Computed values

1. In3La10Sb3 (P-62m, No. 189), neutral interstitial In (In_{i}), periodic cell with 32 atoms: LDA density of electronic states g(E) within roughly 0.4 eV on either side of the Fermi level 1.017 states/eV per atom
2. Ta2WVS8 (Pmm2), neutral F interstitial, 24-atom cell: rVV10 density of electronic states g(E) within roughly 0.4 eV on either side of the Fermi level 0.489 states/eV per atom, total spin moment ms of the cell 0.000 μB, highest spin magnetic moment among all atomic sites 0.000 μB
3. SiW2 (I4/mcm, No. 140), substitutional Ga on the Si site (GaSi), 1 out of 8: HSE06 density of electronic states g(E) within roughly 0.4 eV on either side of the Fermi level 0.462 states/eV per atom
4. NTi4 (Pm-3m, No. 221): HSE06 density of electronic states g(E) within roughly 0.4 eV on either side of the Fermi level 0.719 states/eV per atom, Hill shear modulus 95.34 GPa, Young's modulus E in the Hill approximation 242.1 GPa, single-crystal elastic constant C11 288.9 GPa, single-crystal elastic constant C12 118.1 GPa, single-crystal elastic constant C44 102.6 GPa
5. Mo3VSe8 (Pmm2), S substituting for Se (site 2 of 4), 6.25% S: HSE03 density of electronic states g(E) within roughly 0.4 eV on either side of the Fermi level 0.269 states/eV per atom
6. Au4Ti (I4/m, No. 87): LDA (remark: doubtful: the average over energy may be far from the value at the Fermi level itself, and can even change the other way) density of electronic states g(E) within roughly 0.4 eV on either side of the Fermi level 0.757 states/eV per atom
7. Al3IrNiRhZr3 (P3, No. 143), neutral antisite Zr on the Al sublattice (ZrAl), periodic cell with 27 atoms: r2SCAN+SOC density of electronic states g(E) within roughly 0.4 eV on either side of the Fermi level 0.536 states/eV per atom
8. Ba2IrNZn (P4/mmm, No. 123): optPBE-vdW density of electronic states g(E) within roughly 0.4 eV on either side of the Fermi level 0.547 states/eV per atom
9. Mg2Y3 (P4/mmm, No. 123): r2SCAN density of electronic states g(E) within roughly 0.4 eV on either side of the Fermi level 1.145 states/eV per atom
10. Al4Ge2LaNi (R-3m, No. 166): HSE06 density of electronic states g(E) within roughly 0.4 eV on either side of the Fermi level 0.189 states/eV per atom
11. AgMgSe4Zn2 (I-42m, No. 121): r2SCAN-L density of electronic states g(E) within roughly 0.4 eV on either side of the Fermi level 0.528 states/eV per atom
12. W3Mo4 (I4/mmm), neutral Mo vacancy (site 2 of 2), 35-atom cell: HSE06 density of electronic states g(E) within roughly 0.4 eV on either side of the Fermi level 0.430 states/eV per atom
13. CeNi9Si2 (I4_1/amd, No. 141), neutral antisite Ni on the Si sublattice (NiSi), periodic cell with 24 atoms: r2SCAN+rVV10 density of electronic states g(E) within roughly 0.4 eV on either side of the Fermi level 1.296 states/eV per atom
14. Cu2LaZn4 (I4/mmm, No. 139), substitutional Y on the La site (YLa), 1 out of 4: TM density of electronic states g(E) within roughly 0.4 eV on either side of the Fermi level 0.315 states/eV per atom
15. CaLa5S8 (I-4, No. 82): HSE06 density of electronic states g(E) within roughly 0.4 eV on either side of the Fermi level 0.384 states/eV per atom
16. BiLa2Te2Y (C2, No. 5): r2SCAN density of electronic states g(E) within roughly 0.4 eV on either side of the Fermi level 0.568 states/eV per atom, Hill shear modulus 28.69 GPa, Young's modulus E in the Hill approximation 73.77 GPa, mixing energy relative to Y3BiTe2 and La3BiTe2 in the Immm structure 10.90 meV atom⁻¹, ν_VRH 0.285, longitudinal wave speed cL in a polycrystal 3.730 km/s
17. Ca2CoGe4Ru3 (P-4m2, No. 115): LDA density of electronic states g(E) within roughly 0.4 eV on either side of the Fermi level 0.579 states/eV per atom
18. 9R-BaRuO3 (R-3m), Se substituting for Ru (site 1 of 2), 1 in 6: r2SCAN density of electronic states g(E) within roughly 0.4 eV on either side of the Fermi level 0.554 states/eV per atom
19. BaLaO (P4/nmm, No. 129), neutral O monovacancy (VO), periodic cell with 24 atoms: vdW-DF-cx density of electronic states g(E) within roughly 0.4 eV on either side of the Fermi level 1.194 states/eV per atom
20. terbium dodecaboride (Fm-3m, No. 225): PBEsol+SOC density of electronic states g(E) within roughly 0.4 eV on either side of the Fermi level 0.386 states/eV per atom, highest spin magnetic moment among all atomic sites 5.710 μB, maximum magnitude of the site-projected orbital moment 1.243 μB
21. ZrIrPtZn (I-4m2), Hf substituting for Zr, 1 in 8: LDA density of electronic states g(E) within roughly 0.4 eV on either side of the Fermi level 0.312 states/eV per atom
22. NbNiSi2 (P4/nmm, No. 129), neutral antisite Si on the Nb sublattice (SiNb), periodic cell with 32 atoms: rVV10 density of electronic states g(E) within roughly 0.4 eV on either side of the Fermi level 0.565 states/eV per atom, degree of spin polarisation around EF -4.08 %, highest spin magnetic moment among all atomic sites 0.151 μB
23. Al4C6Nb3 (R-3m, No. 166): PBEsol density of electronic states g(E) within roughly 0.4 eV on either side of the Fermi level 0.250 states/eV per atom
24. Ba6PdAu2Ag (R3): PBEsol density of electronic states g(E) within roughly 0.4 eV on either side of the Fermi level 0.721 states/eV per atom
25. AsGe2La4 (I-42d, No. 122), substitutional Bi on the As site (BiAs), 1 out of 4: PBEsol density of electronic states g(E) within roughly 0.4 eV on either side of the Fermi level 0.707 states/eV per atom
26. AgAlAu (Fmm2, No. 42): r2SCAN density of electronic states g(E) within roughly 0.4 eV on either side of the Fermi level 0.226 states/eV per atom, mixing energy relative to Au2Al and Ag2Al in the I4/mmm structure -28.05 meV atom⁻¹
27. infinite-layer LaNiO2, substitutional Rh on the Ni site (RhNi), 1 out of 8: HSE06 density of electronic states g(E) within roughly 0.4 eV on either side of the Fermi level 0.043 states/eV per atom, degree of spin polarisation around EF 34.05 %, total spin moment ms of the cell 6.821 μB, highest spin magnetic moment among all atomic sites 1.040 μB
28. Sn3Yb5 (I4/mcm, No. 140), neutral interstitial C atom (C_{i}), periodic cell with 32 atoms: HSE06 density of electronic states g(E) within roughly 0.4 eV on either side of the Fermi level 0.625 states/eV per atom
29. Al4Co3Pt (R3, No. 146): PBEsol+SOC density of electronic states g(E) within roughly 0.4 eV on either side of the Fermi level 0.807 states/eV per atom, highest spin magnetic moment among all atomic sites 0.295 μB, maximum magnitude of the site-projected orbital moment 0.014 μB
30. AgCu3Zn4 (P4/mmm), neutral Zn vacancy, 32-atom cell: r2SCAN+SOC density of electronic states g(E) within roughly 0.4 eV on either side of the Fermi level 0.256 states/eV per atom
31. B2 AlPd: rev-vdW-DF2 density of electronic states g(E) within roughly 0.4 eV on either side of the Fermi level 0.323 states/eV per atom
32. MoSi6TaW (I4mm, No. 107): PBEsol density of electronic states g(E) within roughly 0.4 eV on either side of the Fermi level 0.208 states/eV per atom